Simulation summary

When the surface step CCHCH(O)CHCC* + O* → CCHCH(O)CCC* + OH* on the (101̄1) face of ruthenium is calculated with harmonic transition-state theory on rev-vdW-DF2 (remark: this method missed its lab check on barriers; the barrier may be too low, as DFT didn't follow the whole path), the log₁₀(k1/s⁻¹), forward step, per site with θ = 1 for each adsorbed reactant, T = 200 °C is -3.9, the log₁₀(k1/s⁻¹), forward step, per site with θ = 1 for each adsorbed reactant, T = 300 °C is -0.9, the log₁₀(k1/s⁻¹), forward step, per site with θ = 1 for each adsorbed reactant, T = 400 °C is 1.3 and the log10 kb (s⁻¹ per site, unit coverages) at 300 °C is 5.9.
When the surface reaction CHCO_ads → CH_ads + CO_ads over Mo(110) is calculated with harmonic transition-state theory on rev-vdW-DF2 (remark: this method missed its lab check on barriers), the log10(k1/s⁻¹), forward step, T = 200 °C is 5.6, the log10(k1/s⁻¹), forward step, T = 300 °C is 6.9, the log10(k1/s⁻¹), forward step, T = 400 °C is 7.9 and the log10 kb (s⁻¹ per site, unit coverages) at 300 °C is 3.6.
We ran harmonic transition-state theory on rev-vdW-DF2 on the reaction HCl* → Cl* + H* on Rh(111) precovered with 6.0 N per nm² (1.01 nm² cell) (remark: this method missed its lab check on clean surfaces' barriers; the layer has a lower arrangement that the search missed; the layer rearranges into a lower form than its reference) and found that its log10(k1/s⁻¹), forward step, T = 200 °C is 13.0, its log10(k1/s⁻¹), forward step, T = 300 °C is 13.1 and its log10(k1/s⁻¹), forward step, T = 400 °C is 13.1.